First-principles data

When a neutral vacancy on the arsenic sublattice (VAs) (next to 3 Hf and 3 Zr) in Hf3ZrSb2As2 in P3m1, trigonal (32-atom supercell, referenced to the pure elements) is calculated with r²SCAN, the energy of formation is 4.63 eV.

We ran LDA on a neutral sulfur self-interstitial (S(i)) in NbS2F2 in P-1, triclinic (30-atom supercell, referenced to the pure elements) (remark: doubtful: it includes the strain energy of another functional's geometry) and found that its energy of formation is 1.39 eV.

When a neutral vacancy on the indium sublattice (VIn) (site 2 of 2) in SrIn2SnO6 in R3, rhombohedral (40-atom supercell, referenced to the pure elements) is calculated with SevenNet-l3i5 (machine-learned potential), the energy of formation is 6.63 eV.

When neutral gold on the indium site (AuIn) in Ca3Au2AgIn3 in P31m, trigonal (27-atom supercell, referenced to the pure elements) is calculated with r²SCAN, the energy of formation is -0.11 eV.

When a neutral vacancy on the bromine sublattice (VBr) (site 1 of 2) in Cs4HBr3 in Cmmm, orthorhombic (32-atom supercell, referenced to the pure elements) is calculated with SOGGA (remark: doubtful: it includes the strain energy of another functional's geometry), the energy of formation is 3.96 eV.

When a neutral Ga vacancy in Ga2AlSb3 in Cm (36-atom cell, from the pure elements) is calculated with r²SCAN (remark: doubtful), the energy of formation is 2.47 eV.

We ran PET-OMAD-S (machine-learned potential) on a neutral Se interstitial in NaTi5Se8 in C2/m (28-atom cell, from the pure elements) and found that its energy of formation is 1.31 eV.

When a neutral vacancy on the gallium sublattice (VGa) (site 2 of 4) in AgIn2Ga9 in P4/mmm, tetragonal (24-atom supercell, referenced to the pure elements) is calculated with MACE-MPA-0 (machine-learned potential), the energy of formation is 0.05 eV.